Computed values

Task: estimate the SevenNet-0 (machine-learned potential) result for BaCaCd2O4 [P4/mmm].
Answer: energy of formation -1.75 eV/atom

Q: What does MACE-MPA-0 (machine-learned potential) give for BiCl₁₂Cs₄Nb [P-3m1, No. 164]?
A: The energy of formation is -1.71 eV/atom.

Task: estimate the PBEsol result for CaO₄S [F-43m, No. 216].
Answer: energy of formation -2.19 eV/atom
In the lab, CaO4S (anhydrite, Cmcm) shows a formation enthalpy of -342.4 kcal/mol (298 K).

Q: What does PBE give for CHfPbSn [P3m1, No. 156]?
A: The energy of formation is 0.74 eV/atom.

Q: What does PBE give for Ti4TaGa4Al [C2/m]?
A: The energy of formation is -0.39 eV/atom.

Task: estimate the PBEsol result for AgAlSSe [R3m, No. 160].
Answer: energy of formation -0.54 eV/atom

Q: What does r²SCAN give for Cs₄F₁₂MnNi₃ [R-3m, No. 166]?
A: The energy of formation is -2.71 eV/atom.

Task: estimate the PET-OMat-S (machine-learned potential) result for C₃Ru₄Si [R3, No. 146].
Answer: energy of formation 0.41 eV/atom

Task: estimate the PBE+U result for BaGe₂O₇V [Cmcm, No. 63].
Answer: energy of formation -2.48 eV/atom

Q: What does PBE give for Ge₅NiPt₄ [P3m1, No. 156]?
A: The energy of formation is -0.32 eV/atom.

Q: What does LDA give for S₇SeTaW₃ [P3m1, No. 156] (remark: doubtful: it includes the strain energy of another functional's geometry)?
A: The energy of formation is -1.01 eV/atom.

Task: estimate the PBEsol result for In2GaN2Sb [Imm2].
Answer: energy of formation 0.04 eV/atom

Q: What does SCAN give for Al₂IN [P-6m2, No. 187] (remark: doubtful: it includes the strain energy of another functional's geometry)?
A: The energy of formation is -0.32 eV/atom.

Q: What does MACE-MPA-0 (machine-learned potential) give for AuCoLi₂Mg₄ [R-3m, No. 166]?
A: The energy of formation is -0.19 eV/atom.

Q: What does rVV10 give for Ge₃O₈Sn₅ [Cm, No. 8]?
A: The energy of formation is -1.35 eV/atom.

Task: estimate the PBE result for CrNbO₁₀S₂ [P4, No. 75] (remark: doubtful: it includes the strain energy of another functional's geometry).
Answer: energy of formation -1.58 eV/atom